DFT results

crystal, space group, functional, calculated E_gap [eV], expt.
Ba2TiSnO6, Fm-3m, PBE0, 5.4, -
cubic BaTiO3, -, HSE06 hybrid DFT, 3.2, "band gap = 3.41 eV (thermal gap from high-temperature equilibrium conductivity (above 600 C), conductivity minimum vs PO2)"